Calculated properties

Task: estimate the DFT-LDA result for IrAl (11-20) in R-3m, No. 166 (slab thickness = 7.0 Å).
Answer: work function φ 4.7 eV

Task: estimate the r²SCAN result for the (110) surface of CsTlClI in P4mm (10.3 Å film).
Answer: E_surf 0.1 J/m^2

Task: estimate the GGA-PBE result for gray antimony (Sb) (remark: doubtful).
Answer: D(E) averaged from about 0.4 eV below to about 0.4 eV above E_F 0.165 states/eV per atom

Q: What does GGA-PBEsol give for TaSiC2 (11-20) in R3m, No. 160 (slab thickness = 9.6 Å)?
A: The D(E) averaged from about 0.2 eV below to about 0.2 eV above E_F is 0.249 states/eV per atom.

Q: What does GGA-PBEsol give for a two-dimensional (2D) nanosheet of SnTiZrSe6?
A: The E_vac − E_VBM is 5.6 eV.

Q: What does GGA-PBEsol give for ordered W0.25Mo0.75 (0 1 0) in Cmmm, No. 65 (slab thickness = 8.9 Å)?
A: The work function φ is 4.8 eV.

Q: What does HSE06@PBE give for a neutral S antisite on the Se site in a sheet of PbSnSSe (periodic cell with 36 atoms) (remark: doubtful)?
A: The electron affinity χ is 3.2 eV.

Task: estimate the PBE+D3(BJ) result for Mg substituting for Sb (site 4 of 4) in a sheet of Sb4AsTe4Br (25% Mg) (remark: doubtful).
Answer: work function φ 5.2 eV